Calculated properties

Ni_Si in ordered Ge0.25Si0.75 in P-4m2 (ordered alloy, Wyckoff position 1c coordinated by 4 Si atoms at 2.36 Å on average, in the growth limit that minimizes the defect formation energy, with Ni and Si chemical potentials of -1.05 and 0 eV referenced to the pure elements) was studied in r²SCAN with HSE06 band edges (remark: the defect may not keep this charge in a larger cell; not checked against measurements), where its formation energy in the -2 charge state with the Fermi level at the valence band maximum equals 4.53 eV. Within r²SCAN with HSE06 band edges + a polaron self-interaction correction, Mg_Si in silicon carbodiimide nitride in Aea2 (for atomic reservoirs at Δμ(Mg) = -3.01 eV and Δμ(Si) = -2.98 eV, zero being the pure element) (remark: the host itself is unstable; the chemical potentials are unsure; not converged with the cell's size; not checked against measurements) is found to have a formation energy in the -1 charge state with the Fermi level at the valence band maximum of 5.42 eV. Ru_i in ferroelectric orthorhombic hafnium(IV) oxide (under the most favourable growth conditions for the dopant, Δμ_Ru = 0 eV relative to the elemental phase) was studied in r²SCAN with HSE06 band edges (remark: a lower state may be missing; the defect may not keep this charge in a larger cell; an unsure finite-size correction; not checked against measurements), where its formation energy in the +6 charge state with the Fermi level at the valence band maximum equals -3.40 eV. Within r²SCAN with HSE06 band edges, S_O in rutile titanium(IV) oxide (under the most favourable growth conditions for the dopant, Δμ_S = -0.67 eV and Δμ_O = -3.42 eV relative to the elemental phases) (remark: an unsure finite-size correction; not checked against measurements) is found to have a formation energy in the +6 charge state with the Fermi level at the valence band maximum of -11.13 eV. Within r²SCAN with HSE06 band edges, S_O in bixbyite diindium trioxide (for atomic reservoirs at Δμ(S) = 0 eV and Δμ(O) = 0 eV, zero being the pure element) (remark: an unsure finite-size correction; not checked against measurements) is found to have a formation energy in the +6 charge state with the Fermi level at the valence band maximum of -3.36 eV, a formation energy in the +5 charge state with the Fermi level at the valence band maximum of -2.34 eV, a formation energy in the +4 charge state with the Fermi level at the valence band maximum of -1.86 eV and a formation energy in the +3 charge state with the Fermi level at the valence band maximum of 0.18 eV. Within r²SCAN with HSE06 band edges, Ta_i in beta-trisilicon tetranitride in P6_3/m (under the most favourable growth conditions for the dopant, Δμ_Ta = -0.8 eV relative to the elemental phase) (remark: a lower state may be missing; an unsure finite-size correction; not checked against measurements) is found to have a formation energy in the +4 charge state with the Fermi level at the valence band maximum of 0.15 eV and a formation energy in the +3 charge state with the Fermi level at the valence band maximum of 0.17 eV. F_O in monoclinic zirconium(IV) oxide in P2_1/c (site symmetry label 4e, neighbours 3 Zr and 1 O, mean separation 2.21 Å, best-case growth environment, elemental-referenced chemical potentials of -4.97 eV (F) and -5.42 eV (O)) was studied in r²SCAN with HSE06 band edges (remark: not checked against measurements), where its formation energy in the +1 charge state with the Fermi level at the valence band maximum equals -4.26 eV and its defect formation energy E^f for a mid-gap Fermi level equals -1.66 eV. Within r²SCAN with HSE06 band edges, Si on O's site in hexagonal La2O3 in P-3m1 (on the 2d site with 4 La + 3 O neighbours at a mean 2.60 Å, in the growth that favours it most, with chemical potentials relative to the elements of -0.56 eV for Si and -5.42 eV for O) (remark: an unsure finite-size correction; not checked against measurements) is found to have a formation energy in the +6 charge state with the Fermi level at the valence band maximum of -16.45 eV, a formation energy in the +5 charge state with the Fermi level at the valence band maximum of -13.25 eV and a defect formation energy E^f for a mid-gap Fermi level of -0.60 eV. Se_C in carbon in Fd-3m (under the most favourable growth conditions for the dopant, Δμ_Se = 0 eV and Δμ_C = 0.12 eV relative to the elemental phases) was studied in r²SCAN with HSE06 band edges (remark: not converged with the cell's size; an unsure finite-size correction; not checked against measurements), where its formation energy in the +2 charge state with the Fermi level at the valence band maximum equals 8.04 eV and its defect formation energy E^f for a mid-gap Fermi level equals 13.34 eV. Within r²SCAN with HSE06 band edges + a polaron self-interaction correction, Si_i in B-ditantalum pentoxide in C2/c (under the most favourable growth conditions for the dopant, Δμ_Si = -0.85 eV relative to the elemental phase) (remark: a lower state may be missing; not checked against measurements) is found to have a formation energy in the +3 charge state with the Fermi level at the valence band maximum of -9.44 eV. Sr on In's site in zinc-blende InAs in F-43m (in the growth that favours it most, with chemical potentials relative to the elements of -2.61 eV for Sr and -0.61 eV for In) was studied in r²SCAN+rVV10 with HSE06 band edges (remark: not converged with the cell's size; not checked against measurements), where its formation energy in the +1 charge state with the Fermi level at the valence band maximum equals 2.39 eV. Mg_i in wurtzite zinc monoxide in P6_3mc (under the most favourable growth conditions for the dopant, Δμ_Mg = -2.66 eV relative to the elemental phase) was studied in r²SCAN with HSE06 band edges (remark: a lower state may be missing; not checked against measurements), where its formation energy in the +2 charge state with the Fermi level at the valence band maximum equals -1.78 eV and its defect formation energy E^f for a mid-gap Fermi level equals 0.76 eV.